Computed values

Crystal  Symmetry  Functional  Result
calcium tantalum niobium oxide CaTaNbO$_{6}$  P-31c, trigonal  r2SCAN meta-GGA  electron density of states mass 9.1 m_e; effective density of conduction states at 300 K 6.9e+20 per cm³; distance to the next conduction band 0.00 eV; hole mass 3.6 m_e; hole density of states mass 9.5 m_e; effective density of valence states at 300 K 7.4e+20 per cm³
ordered Zr$_{0.5}$Ti$_{2.5}$Co$_{2}$  P4/mmm, tetragonal  r2SCAN meta-GGA  log moment slope with log volume 1.86; hydrostatic bulk modulus 138 GPa
Ba8PdPtAg2  P2/m  r2SCAN meta-GGA  field gradient Vzz (Pd) -3.11 ×10²¹ V/m²; field gradient's asymmetry (Pd) 0.12; quadrupole coupling size (Pd) 49.6 MHz; highest NQR line (Pd) 14.8 MHz; field gradient Vzz (Ag) 2.89 ×10²¹ V/m²; field gradient's asymmetry (Ag) 0.76
Sr-Mg-Pt-Al compound Sr$_{2}$MgPt$_{2}$Al  Ibam, orthorhombic  r2SCAN meta-GGA  elastic constant (C11) 74.9 GPa; elastic constant (C12) 43.7 GPa; elastic constant (C13) 45.7 GPa; elastic constant (C22) 57.9 GPa; elastic constant (C23) 43.8 GPa; elastic constant (C33) 72.5 GPa
ordered CdI$_{1.5}$Br$_{0.5}$  Pmm2, orthorhombic  r2SCAN+rVV10  energy of formation -0.75 eV/atom
Sr-Cu-Al compound SrCu$_{2}$Al$_{2}$  I4/mmm, tetragonal  r2SCAN meta-GGA  bulk modulus 66 GPa
Cu$_{2}$NiMn$_{3}$(PO$_{4}$)$_{6}$  P1, triclinic  r2SCAN+U  electron mass (at 7° from [10−1]) 6.4 m_e; electron mass (at 21° from the normal to the ac plane) 35 m_e
hafnium zirconium nitride Hf$_{3}$ZrN  Pm-3m, cubic  r2SCAN meta-GGA  reflectance (450 nm) 47 %; reflectance (550 nm) 49 %; reflectance (633 nm) 55 %; reflectance (650 nm) 55 %
Cs2KV2F7  I4/mmm  r2SCAN+U  volume 17.0 Å³/atom
FrMn$_{2}$P$_{6}$O$_{18}$  C2/m, monoclinic  r2SCAN+U  net moment 0.00 μB/atom
cadmium zirconium tungsten oxide CdZrWO$_{6}$  P4$_{2}$nm, tetragonal  r2SCAN shifted to the HSE06 gap  refractive index at 589 nm (across c) 2.32; refractive index at 589 nm (along c) 2.31
silver palladium rhodium fluoride AgPdRhF$_{6}$  P4$_{2}$nm, tetragonal  r2SCAN meta-GGA  mean spins with what they induce (Pd) 2 μB